Computed values

Si2H6 on amorphous Al2O3 with 7.2 OH/nm² (coverage 0.90 per nm², intact) was studied in r2SCAN+rVV10 (remark: one small patch, and a learned potential made the glass; the surface is metastable, as it has a lower form), where its deformation energy of the surface equals 0.03 eV, its deformation energy of the adsorbate equals 0.06 eV, its interaction energy of the deformed adsorbate and surface equals -0.72 eV and its nonlocal dispersion term of the adsorption energy equals -0.29 eV. HBr/Si(100)-(2×1) with OH and H on opposite ends of each dimer and every OH on the same side of the row (coverage 0.85 per nm², intact) was studied in r2SCAN+rVV10 (remark: at best metastable, as a reacted form is lower in r2SCAN+rVV10), where its deformation energy of the surface equals 0.10 eV, its deformation energy of the adsorbate equals 0.15 eV, its interaction energy of the deformed adsorbate and surface equals -0.76 eV, its nonlocal dispersion term of the adsorption energy equals -0.12 eV, its zero-point energy change on adsorption equals 0.03 eV and its highest harmonic wavenumber of the adsorbate equals 1381 cm-1. EtI adsorbed on TiN(111), with a full layer of O in the places of the next N (coverage 1.08 per nm², intact) was studied in r2SCAN+rVV10 (remark: an idealized termination), where its deformation energy of the surface equals 0.01 eV, its deformation energy of the adsorbate equals 0.00 eV, its interaction energy of the deformed adsorbate and surface equals -0.40 eV and its nonlocal dispersion term of the adsorption energy equals -0.29 eV. Within r2SCAN+rVV10, N2 on fluorinated wurtzite ZnO(10-10) with 11.9 F/nm² (coverage 0.75 per nm², intact) (remark: the surface is metastable, as it has a lower form) is found to have a deformation energy of the surface of 0.03 eV, a deformation energy of the adsorbate of 0.00 eV, an interaction energy of the deformed adsorbate and surface of -0.23 eV, a nonlocal dispersion term of the adsorption energy of -0.12 eV, a zero-point energy change on adsorption of 0.03 eV and a highest harmonic wavenumber of the adsorbate of 2429 cm-1. Within r2SCAN+rVV10, MoO2Cl2 adsorption on chlorinated rutile-phase TiO2(110) (2.6 Cl_t and 2.6 Cl_br per nm²) (coverage 0.87 per nm², intact) is found to have a deformation energy of the surface of 0.17 eV, a deformation energy of the adsorbate of 0.05 eV, an interaction energy of the deformed adsorbate and surface of -1.59 eV, a nonlocal dispersion term of the adsorption energy of -0.53 eV, a zero-point energy change on adsorption of 0.03 eV and a highest harmonic wavenumber of the adsorbate of 997 cm-1. SiHCl3 on the 2×1 reconstructed Ge(100) surface terminated by one H per dimer atom (coverage 0.78 per nm², intact) was studied in r2SCAN+rVV10, where its deformation energy of the surface equals 0.02 eV, its deformation energy of the adsorbate equals 0.00 eV, its interaction energy of the deformed adsorbate and surface equals -0.34 eV, its nonlocal dispersion term of the adsorption energy equals -0.29 eV, its zero-point energy change on adsorption equals 0.01 eV and its highest harmonic wavenumber of the adsorbate equals 2302 cm-1. Within r2SCAN+rVV10, AlMe adsorbed on bare Cu(111) (coverage 1.14 per nm², intact) is found to have a deformation energy of the surface of 0.02 eV, a deformation energy of the adsorbate of 0.02 eV, an interaction energy of the deformed adsorbate and surface of -3.36 eV, a nonlocal dispersion term of the adsorption energy of -0.23 eV, a zero-point energy change on adsorption of 0.08 eV and a highest harmonic wavenumber of the adsorbate of 3100 cm-1. SF4 adsorbed on Ru(0001) precovered with 1 ML H in fcc hollows (coverage 0.99 per nm², intact) was studied in r2SCAN+rVV10, where its deformation energy of the surface equals 0.00 eV, its deformation energy of the adsorbate equals 0.00 eV, its interaction energy of the deformed adsorbate and surface equals -0.33 eV, its nonlocal dispersion term of the adsorption energy equals -0.23 eV, its zero-point energy change on adsorption equals 0.01 eV and its highest harmonic wavenumber of the adsorbate equals 841 cm-1. Within r2SCAN+rVV10, Si(nPr)(OMe)3 adsorbed on bare α-MoO3(010) (coverage 0.77 per nm², intact) (remark: at best metastable, as a reacted form is lower in r2SCAN+rVV10) is found to have a deformation energy of the surface of 0.03 eV, a deformation energy of the adsorbate of 0.05 eV, an interaction energy of the deformed adsorbate and surface of -0.61 eV and a nonlocal dispersion term of the adsorption energy of -0.42 eV. Si(nPr)(OMe)3 adsorbed on amorphous SiO2 with 4.1 OH per nm² (coverage 0.69 per nm², intact) was studied in r2SCAN+rVV10 (remark: one small patch, and a learned potential made the glass; the surface is metastable, as it has a lower form), where its deformation energy of the surface equals 0.16 eV, its deformation energy of the adsorbate equals 0.15 eV, its interaction energy of the deformed adsorbate and surface equals -1.72 eV and its nonlocal dispersion term of the adsorption energy equals -0.58 eV. H2/hydroxylated bixbyite In2O3(111), bridging OH density 3.4 nm⁻² (coverage 0.56 per nm², intact) was studied in r2SCAN+rVV10, where its deformation energy of the surface equals 0.00 eV, its deformation energy of the adsorbate equals 0.00 eV, its interaction energy of the deformed adsorbate and surface equals -0.12 eV, its nonlocal dispersion term of the adsorption energy equals -0.05 eV, its zero-point energy change on adsorption equals 0.07 eV and its highest harmonic wavenumber of the adsorbate equals 4312 cm-1. RuCp2 adsorbed on θ-TaN(0001), with a full layer of NH in the places of the next N (coverage 1.12 per nm², intact) was studied in r2SCAN+rVV10 (remark: an idealized termination), where its deformation energy of the surface equals 0.02 eV, its deformation energy of the adsorbate equals 0.00 eV, its interaction energy of the deformed adsorbate and surface equals -0.65 eV and its nonlocal dispersion term of the adsorption energy equals -0.51 eV. adsorbed HfBr4 on the hydroxylated (-111) surface of monoclinic HfO2, with 2.3 terminal and 2.3 bridging OH groups per nm² (coverage 0.76 per nm², intact) was studied in r2SCAN+rVV10 (remark: at best metastable, as a reacted form is lower in r2SCAN+rVV10; a bond of the surface opens), where its deformation energy of the surface equals 2.60 eV, its deformation energy of the adsorbate equals 3.10 eV, its interaction energy of the deformed adsorbate and surface equals -8.71 eV, its nonlocal dispersion term of the adsorption energy equals -0.81 eV, its zero-point energy change on adsorption equals 0.02 eV and its highest harmonic wavenumber of the adsorbate equals 233 cm-1. Within r2SCAN+rVV10, SiPh(OMe)3 adsorbed on amorphous Si2N2O with 1.7 NH2, 3.4 OH and 3.4 NH per nm² (coverage 0.85 per nm², intact) (remark: one small patch, and a learned potential made the glass; the surface is metastable, as it has a lower form) is found to have a deformation energy of the surface of 0.10 eV, a deformation energy of the adsorbate of 0.08 eV, an interaction energy of the deformed adsorbate and surface of -1.18 eV and a nonlocal dispersion term of the adsorption energy of -0.57 eV. Within r2SCAN+rVV10, aniline adsorbed on Si0.5Ge0.5(100)-(2×1), with one Cl on each dimer atom (coverage 0.82 per nm², intact) (remark: one random arrangement of the alloy) is found to have a deformation energy of the surface of 1.49 eV, a deformation energy of the adsorbate of 0.13 eV, an interaction energy of the deformed adsorbate and surface of -2.08 eV and a nonlocal dispersion term of the adsorption energy of -0.45 eV. Ir(acac)3 adsorbed on bare Ir(111) (coverage 0.63 per nm², intact) was studied in r2SCAN+rVV10, where its deformation energy of the surface equals 0.70 eV, its deformation energy of the adsorbate equals 6.86 eV, its interaction energy of the deformed adsorbate and surface equals -10.19 eV and its nonlocal dispersion term of the adsorption energy equals -1.87 eV.